At the DFT-r2SCAN level, Al<sub>3</sub>CuO<sub>8</sub>Zn<sub>2</sub> [R-3m, No. 166] shows a magnetic moment per atom of 0.00 Bohr magnetons per atom. According to r²SCAN+rVV10, KHf20HTe8 [P1] has a magnetic moment per atom of 0.00 Bohr magnetons per atom.